crystal & symmetry & system & theory & result \\
\hline
niobium molybdenum vanadium sulfide (Nb$_{2}$MoVS$_{8}$) & Pmm2 & - & rVV10 & length of lattice vector a 3.307 Å; cell length b 12.21 Å; lattice parameter c 5.723 Å \\
intermetallic Y$_{5}$RuCu$_{4}$ & - & (110) surface slab, thickness of about 7 Å, with substitution of the outermost Cu by Ag & DFT (PBEsol) & D(E) averaged from about 0.2 eV below to about 0.2 eV above E$_{F}$ 0.891 states/eV per atom \\
(11-20)-oriented CdAlAsSe surface & R3m & slab thickness = 4.1 Å & DFT (PBEsol) & computed direct band gap 2.245 eV \\
Sc$_{2}$AsSe & P4/mmm & neutral Se-on-Sc antisite (next to 4 As and 2 Se), simulation box of 32 atoms & r2SCAN meta-GGA & D(E) averaged from about 0.4 eV below to about 0.4 eV above E$_{F}$ 0.422 states/eV per atom \\